Cl1 Na1 (P6_3/mmc) by r²SCAN => ρ_calc 1.80 g/cm3, E_hull (compound itself excluded from the hull) 59 meV per atom, cohesion energy 3.23 eV atom⁻¹ [measured: Cl1 Na1 (Fm-3m): density = 2.16 g/cm³ (300 K), cohesive energy = 642 kJ/mol, or 3.33 eV per atom (heats of formation)]